We ran PBEsol on a Cd_In center in ordered Sc0.6In0.2Ga0.2N [No. 160] (substituted fraction x = 1/4) and found that its substitution energy is 1.58 eV.